Calculated properties

DFT-HSE06 gives BeMgGe2P4 (I-4, #82) (fixed BeCdGe2P4 cell) a calculated smallest direct gap of 2.052 eV.